First-principles data

a single interstitial Na atom in a-ZnSnO₃ (charge +1, mean over cells' lowest sites) was studied in DFT-r2SCAN (remark: this method missed its lab check; a learned potential made the glass), where its nearest-neighbour distance from Na equals 2.21 Å.
Within scalar-relativistic LDA, the isolated neutral Rb–Zr diatomic system (lowest electronic state found, head-on collision, by centre-of-mass energy) (remark: not checked against measurements) is found to have a minimum internuclear distance at a collision energy of 1000 eV of 0.637 Å and a minimum internuclear distance at a collision energy of 3000 eV of 0.4579 Å.